With SevenNet-0 (machine-learned potential), we obtain for Al-site Zn (next to 2 N) in In₂Al₂N₃P (Pmm2, #25) (on 1 of 8 sublattice sites) a substitution energy of 1.4 eV.

With rev-vdW-DF2, we obtain for a 2D form of vulcanite CuTe (Pmmn, #59) (thickness 1 layer) (remark: doubtful) a work function φ of 4.7 eV.

Calculations on ordered Al₀.₅Ga₀.₅P (Cm, #8) with DFT-PBE yield a hole eff. mass (directional harmonic avg.) of 0.298 mₑ.

In experiments on ZnTe0.5Se0.5 (alloy, F-43m), the band gap is 2.3 eV. Calculations on ordered ZnTe₀.₅Se₀.₅ (Cm, #8) with DFT-r2SCAN yield a computed electronic band gap of 1.6 eV.

With DFT-PBEsol, we obtain for a neutral Ag vacancy defect in AgYO₂ (P6₃/mmc, #194) (32-atom supercell) a computed max. energy gap near EF of 2.805 eV and a computed gap between the highest occupied and lowest unoccupied levels of 0.000 eV.

Calculations on a neutral native P interstitial in 2H-AlP (36-atom supercell) with DFT-PBEsol yield a largest displacement of a host atom of 1.229 Å.

Calculations on CuPt-ordered In2AsSb (R3m) with DFT-PBEsol yield an electronic density of states near the Fermi level (within about 0.4 eV) of 0.055 states/eV per atom.

Calculations on In substituting for Sn in ZrTi2SnTe8 (P2/m) (1 in 4) with PBE+D3(BJ) yield an a of 6.379 Å, a b of 7.798 Å, a length of lattice vector c of 6.759 Å, an average distance from the dopant site to its 6 nearest neighbors of 2.962 Å and a change in average atomic volume of -0.226 %.